Computed values

Crystal & Space group & Case & experiment & Functional & Result \\
\hline
NaCa3Cu2O6 & Cm & - & - & r2SCAN+rVV10 & lowest plasma energy ħω_p over all polarisations 0.18 eV; flat-surface solar absorptance 69 %; −ε$_1$/ε$_2$ at 633 nm 0.00; reflectance R at λ = 633 nm 27 % \\
bismuth tellurochloride & Pnma & - & - & r2SCAN+rVV10 & ρ 6.94 g/cm3; decomposition energy (negative if stable) 24 meV atom⁻¹; cohesive energy (E$_{coh}$) 2.81 eV per atom \\
RbN3 & R-3m & - & RbN3 (I4/mcm): density 2.79 g/cm³ & r2SCAN+rVV10 & ρ 2.32 g/cm3; cohesive energy (E$_{coh}$) 3.99 eV per atom \\
Ca$_2$SrI$_6$ & C2/m & temperature: 300 & - & Boltzmann equation in PET-MAD, on a structure that the potential relaxed and DFT didn't & off-diagonal fraction κ$_{OD}$/κ$_L$ at 300 K (phonon Boltzmann transport, MLFF) 16 %; 4ph share of the total scattering rate of heat-carrying phonons at 300 K (phonon BTE with an ML potential) 20 %; phonon MFP at 50% of cumulative κ$_L$ at 300 K from the Boltzmann transport equation with an MLIP 11.7 nm \\